GGA-PBE run on PtGeSeTe [R3m] finished: N(E) within ~0.2 eV of E_F = 0.533 states/eV per atom, ⟨v_F⟩ = 8.706 10⁵ m/s
GGA-PBEsol run on Nb3C2 [P63/mmc] finished: N(E) within ~0.2 eV of E_F = 0.660 states/eV per atom
GGA-PBEsol run on chromium trifluoride [R-3c], at the lattice parameters of MoF3 finished: max. atomic spin moment m_s = 2.755 μB; vs measured: unstrained CrF3 (rhombohedral VF3 type, R-3c): ordered moment = 3 μB (for Cr, neutron diffraction)
SevenNet-l3i5 (machine-learned potential) run on MnCoNiAl [P4mm] finished: cell volume per atom = 11.7 Å3/atom
LDA run on wurtzite SiGe [P63mc] finished: B_0 = 86 GPa
GGA-PBE run on NbTiO4 [Cmmm] finished: D_calc = 4.997 g/cm³, average nearest-neighbor distance ⟨d_NN⟩ = 2.003 angstrom, length of lattice vector a = 6.683 angstrom, cell parameter along the b axis = 6.825 angstrom, c lattice constant = 2.984 angstrom, average Nb-site bond length (6 nearest neighbors) = 2.040 angstrom
GGA-PBE run on InAlPAs [P3m1], (0001) biaxial strain, ε = -2.4% (remark: without LO-TO splitting) finished: highest-frequency Γ mode without LO–TO splitting = 391 cm^-1
GGA-PBEsol run on platinum(IV) sulfide, nanosheet finished: average nearest-neighbor distance ⟨d_NN⟩ = 2.378 angstrom, distance between the outermost atomic planes = 2.442 angstrom, length of lattice vector a = 3.535 angstrom, average S-site bond length (3 nearest neighbors) = 2.378 angstrom
LDA run on VCuBr2F [P2/m] finished: N(E) within ~0.2 eV of E_F = 0.545 states/eV per atom, spin polarization near E_F = 99.40 %, max. atomic spin moment m_s = 2.942 μB
optB88-vdW run on Nb3CB2 [Amm2] finished: N(E) within ~0.4 eV of E_F = 0.431 states/eV per atom
GGA-PBEsol run on Sn2S3Se, sheet, +3% uniaxial strain along a shortest lattice vector finished: CBM depth below vacuum = 5.44 eV
GGA-PBEsol run on TaNbO5 [Pm], (001) biaxial strain, ε = +3% (remark: doubtful) finished: hole effective mass m_h* harmonically averaged over directions = 2.271 m₀, E_strain = 34.63 meV atom⁻¹
PBE+D3(BJ) run on Ga3AlN4 [Pm], Pm-ordered, unlike-pair fraction 33% finished: ΔE_f = -0.82 eV atom⁻¹
BLYP run on ScInGa2O6 [R3] (remark: doubtful: it includes the strain energy of another functional's geometry) finished: ΔE_f = -2.14 eV atom⁻¹
GGA-PBE run on titanium orthosilicate [Pnc2], (001) biaxial strain, ε = -2% finished: length of lattice vector a = 4.662 angstrom, cell parameter along the b axis = 4.316 angstrom, c lattice constant = 5.317 angstrom, D_calc = 4.345 g/cm³, average nearest-neighbor distance ⟨d_NN⟩ = 1.771 angstrom, shortest Si nearest-neighbour distance = 1.716 angstrom
HSE06 run on Pb7S4Se3 [R3m] (remark: doubtful: it includes the strain energy of another functional's geometry) finished: E − E(R-3m order, 29% unlike pairs) = -0.019 meV atom⁻¹
LDA run on InTe, sheet finished: lowest zone-center optical phonon frequency (negative if imaginary) = 32.20 cm^-1
PBE0 run on SnZn5S6 [P3m1] finished: theoretical electronic band gap = 1.84 eV
r²SCAN run on Ba2CaPb3O9 [P-3m1] finished: cell volume per atom = 15.5 Å3/atom
HSE06@PBE run on Sb2SeTe2, sheet, +3% uniaxial strain along a shortest lattice vector, other dimensions held finished: theoretical smallest valence-to-conduction band gap at the same k-point = 1.163 eV
PW91 run on CaAgGaSb2 [P3m1], (0001) biaxial strain, ε = -1% finished: N(E) within ~0.2 eV of E_F = 0.281 states/eV per atom
r²SCAN run on Nb4WC5 [R-3m], at the lattice parameters of Zr4WC5 finished: N(E) within ~0.2 eV of E_F = 0.492 states/eV per atom
MACE-MPA-0 (machine-learned potential) run on RbSn2PCl6 [P4/mmm], (100) biaxial strain, ε = -1.2% finished: E_strain = 1.831 meV atom⁻¹, avg. in-plane stress (+ = tension) = -0.768 GPa
LDA run on InGaAlP3 [C2221] (remark: doubtful) finished: conduction-band effective mass = 0.45 m₀
r²SCAN+D3(BJ) run on Al3B5N8 [Amm2] finished: conduction-band effective mass = 0.52 m₀
r²SCAN run on L12 MnPt3 [Pm-3m] finished: N(E) within ~0.2 eV of E_F = 0.698 states/eV per atom, ⟨v_F⟩ = 4.640 10⁵ m/s, spin polarization near E_F = 21.11 %, max. atomic spin moment m_s = 4.061 μB; vs measured: ordered moment = 3.64 μB (Cu3Au type, for Mn, ordered state)
GGA-PBE run on Pd5CuSn2 [Pmm2] finished: N(E) within ~0.2 eV of E_F = 0.375 states/eV per atom
GGA-PBE run on Pd6Ge2Si [P-62m], P-62m-ordered, unlike-pair fraction 50% finished: length of lattice vector a = 6.676 angstrom, c lattice constant = 3.512 angstrom, D_calc = 9.944 g/cm³, average nearest-neighbor distance ⟨d_NN⟩ = 2.521 angstrom
GGA-PBE run on TiNbCN [P-6m2] finished: ΔE_f = -0.94 eV atom⁻¹
LDA run on Cu2GePAs [P4mm], at the lattice parameters of Cu2PbPAs (remark: doubtful) finished: N(E) within ~0.2 eV of E_F = 0.472 states/eV per atom
PET-MAD-S 1.6 (machine-learned potential) run on Ge3Si7 [Cm], (100) biaxial strain, ε = -2% finished: cell volume per atom = 20.3 Å3/atom
PBE+D3 run on MgZnO2 [Amm2] (remark: doubtful: it includes the strain energy of another functional's geometry) finished: ΔE_f = -2.08 eV atom⁻¹